DFT results

Q: What does LDA on r²SCAN+rVV10 geometries give for a Pca2_1 ZrO2 (011) slab in vacuum (8 cation layers) (polar axis c, at -1.5% biaxial strain, bare) (remark: not checked against measurements)?
A: The energy of the equally strained crystal that it was cut from relative to the bulk monoclinic (P21/c) phase without strain is 34.3 meV per cation.